Pd5ZnSe [P4/mmm]
functional: phonons alone in r2SCAN, at 300 K
electron MFP at 300 K from r²SCAN: 12.1 nm

MgPd2Ga [Fm-3m]
functional: phonons alone in r2SCAN, at 300 K
electron MFP at 300 K from r²SCAN: 11.2 nm